Computed values

r²SCAN run on Ruddlesden-Popper Ba2SnO4 in I4/mmm finished: mean Bader charge on barium atoms = 1.55 e, mean Bader charge on tin atoms = 2.52 e, mean Bader charge on oxygen atoms = -1.41 e
r²SCAN + SOC run on triclinic NaSCN·2H2O in P-1 finished: magnitude of the valence-band spin splitting = 0.00 meV, valence-band spin-splitting constant = 0.00 eV Å, conduction-electron spin splitting = 0.00 meV, spin-splitting coefficient α for conduction electrons = 0.00 eV Å
r²SCAN+rVV10 run on Ba6Sb2P in P21/c finished: cell volume per atom = 44.7 Å^3/atom
r²SCAN run on orthorhombic SrCu2In4 in Pnma finished: worst-axis resistivity scaling figure of merit ρ_0 × λ = 28.8 ×10⁻¹⁶ Ω m²
r²SCAN run on monoclinic K3AmO4 in P2/c finished: N_v at 300 K = 3.3e+20 cm^-3, ΔE to next VB (same spin) = 0.00 eV, absolute energy difference between the majority- and minority-spin VBMs = 1.05 eV
r²SCAN+U run on BiFeSbO6 in P312 finished: Bi 6s projected DOS at the Fermi level (states/eV per Bi atom) = 0.24, Bi 6p projected DOS at the Fermi level (states/eV per Bi atom) = 0.010, Fe 3d projected DOS at the Fermi level (states/eV per Fe atom) = 0.081, Sb 5s projected DOS at the Fermi level (states/eV per Sb atom) = 0.005, Sb 5p projected DOS at the Fermi level (states/eV per Sb atom) = 0.012, O 2p projected DOS at the Fermi level (states/eV per O atom) = 0.14
r²SCAN+rVV10 run on rhombohedral MgSeO3·6H2O in R3 finished: formation energy from the elements = -1.25 eV per atom; vs observed: formation enthalpy = -2704.4 kJ/mol for MgSeO3(H2O)6 (298 K)
r²SCAN run on tetragonal FePt9Ga2 in P4/mmm finished: magnetization M = 0.00 μB/atom